Formula & Space group & Method & Result \\
\hline
Zn$_{2}$InN & R$\bar{3}$m & r2SCAN meta-GGA & density 6.60 g/cm³; energy above competing phases 228 meV/atom; cohesive energy 2.35 eV/atom; states at Fermi level 0.41 per eV per atom \\
InSn$_{3}$Sb & C2/m & r2SCAN meta-GGA & calculated band gap 0.00 eV \\
CaAuGaO$_{4}$ & P2$_{1}$2$_{1}$2$_{1}$ & r2SCAN meta-GGA & density 6.61 g/cm³; energy above competing phases 75 meV/atom; cohesive energy 4.59 eV/atom \\
HfMo$_{2}$Mn & Fm$\bar{3}$m & r2SCAN meta-GGA & largest atomic moment 3.02 μB; magnetisation 0.00 T; size of the spin polarisation at Fermi level 0.00 %; lead of parallel spins over the best other order -7 meV per magnetic atom \\
AgSnTe$_{2}$ & Pmmn & r2SCAN+rVV10 & formation energy -0.19 eV per atom \\
Hf$_{4}$CoPd$_{5}$Sn$_{4}$ & P$\bar{4}$2m & r2SCAN meta-GGA & largest atomic moment 1.76 μB; magnetisation 0.00 T; size of the spin polarisation at Fermi level 0.00 %; lead of parallel spins over the best other order -21 meV per magnetic atom \\
CaCr$_{2}$Bi$_{2}$ & I4/mmm & r2SCAN meta-GGA & density 7.16 g/cm³; energy above competing phases 227 meV/atom; cohesive energy 2.87 eV/atom; states at Fermi level 0.48 per eV per atom \\
TiV$_{2}$C$_{3}$ & C2/m & isotropic Eliashberg theory in PBEsol & superconducting temperature by isotropic Eliashberg theory 6.1 K \\